{"compound": "WPd3Cu2", "space_group": "P4/mmm", "method": "PBEsol+DMFT", "largest lasting moment of a d shell in the paramagnet [μB]": 0.000, "largest instantaneous moment of a d shell [μB]": 0.751, "mass enhancement of the quasiparticles": 1.011}
{"compound": "cubic IrRhZnSi", "space_group": "No. 216", "method": "PBEsol+DMFT", "largest lasting moment of a d shell in the paramagnet [μB]": 0.071, "largest instantaneous moment of a d shell [μB]": 1.117, "mass enhancement of the quasiparticles": 1.060}
{"compound": "Ti2Al3", "space_group": "P4/m", "method": "PBEsol+DMFT", "largest lasting moment of a d shell in the paramagnet [μB]": 0.189, "largest instantaneous moment of a d shell [μB]": 1.652, "mass enhancement of the quasiparticles": 1.190}
{"compound": "tetragonal dirubidium manganese tetrachloride", "space_group": "No. 139", "method": "PBEsol+DMFT", "largest lasting moment of a d shell in the paramagnet [μB]": 4.862, "largest instantaneous moment of a d shell [μB]": 4.875}